[transition-state theory on rev-vdW-DF2//r2SCAN+rVV10] OH-terminated amorphous HfO2 (6.7 OH nm⁻²), reaction C4H11O3Si* + H* → C4H10 + H2O3Si* at a full inhibitor layer of butyltrihydroxysilane (bound by Si(nBu)(OH)3 + OH* → SiC4H11O3* + H2O; 4.2 per nm²), supercell area of 1.19 nm² (remark: r2SCAN+rVV10 missed its lab check on layers' densities and losses; a higher saddle may lie on the way; one patch of a glass that a learned potential made; other bonds change too; the loss may only thin the layer; with estimated vibrations): log₁₀ of the net reaction rate per surface site (s⁻¹) at 150 °C, side reactions ignored = -18.0, log₁₀ of the net reaction rate per surface site (s⁻¹) at 250 °C, side reactions ignored = -12.0, log₁₀ of the net reaction rate per surface site (s⁻¹) at 350 °C, side reactions ignored = -8.0, log₁₀ of the net reaction rate per surface site (s⁻¹) at 450 °C, side reactions ignored = -5.0